| Compound | Symmetry | Theory | Remark | Elastic Debye temperature θD [K] |
|---|---|---|---|---|
| LiK₂P | R3m | optB88-vdW | doubtful: it relaxed to a cell whose proportions differ from the given one's by over 8% | 260.4 |
| Zr4CN | Cmmm | PBEsol | - | 487.6 |
| Hg₄STeSe₂ | Cm | SG4 | - | 137.9 |
| CoPdSi | F-43m | PBEsol | - | 398.9 |
| Ba5Bi2OSe | P4/mmm | PBEsol | - | 183.5 |
| Zr5Al | Cmmm | EAM (force field) | - | 238.8 |
| ScYSb₂ | R3̄m | PBEsol | - | 280.9 |
| Al₂CoMo | P4/mmm | PBEsol | not the ground state; doubtful | 487.9 |